Calculated properties

Compound; Symmetry; Case; Theory; Remark; Result
monoclinic BiSbTe3; P2/m; -; PET-OMat-S+D3(BJ) (machine-learned potential); -; lowest optical phonon frequency at Γ (imaginary shown as negative) 37.30 cm⁻¹
orthorhombic NiTiSi2; Pmmn; -; GGA-PBEsol; without LO-TO splitting; highest phonon wavenumber at q = 0 (without LO–TO splitting) 439 cm⁻¹
orthorhombic TiSi (titanium monosilicide); Cmmm; -; r2SCAN+rVV10; -; "electronic density of states near the Fermi level (within about 0.2 eV) 0.542 states/eV per atom; Fermi-surface average of vF 4.804 10⁵ m/s"
Be2CdZnTe3Se; Cm; (010) surface, 6.2 Å film; GGA-PBEsol; -; "average nearest-neighbor distance 2.371 Å; slab thickness between the outermost nuclei 4.579 Å; minimum distance between any two atoms 2.139 Å"
(11-20)-oriented rhombohedral SnPbTe3 surface; R3m; 6.5 Å film; GGA-PBE; -; E_vac − E_VBM 4.74 eV
(11-20)-oriented trigonal AlGaN2 surface; P3m1; 9.5 Å film; LDA; doubtful: it includes the strain energy of another functional's geometry; γ_surf 2.24 J/m²
(110)-oriented fluorite-type lanthanum dihydride surface; -; 5.9 Å film; r²SCAN; -; vacuum work function 1.62 eV
hexagonal ZnCo; P6/mmm; -; PET-OMat-S (machine-learned potential); -; atomic volume 14.5 Å^3/atom
inverse spinel magnesium gallate; Imma; substitutional Sn impurity at the Ga site (4-fold site), 1 in 16; PBE+D3; doubtful: it includes the strain energy of another functional's geometry; substitution energy 2.22 eV
(100)-oriented monoclinic FeNi surface; C2/m; 16.4 Å film; GGA-PBE; -; γ_surf 2.03 J/m²
trigonal TiHfS2Se2; P3m1; substitutional As impurity at the S site (next to 3 Hf), 1 in 8; rVV10; -; substitution energy 2.53 eV
(10-10)-oriented trigonal MgSr2H6 surface; P-3m1; 18.7 Å film; GGA-PBEsol; -; E_vac − E_CBM 1.16 eV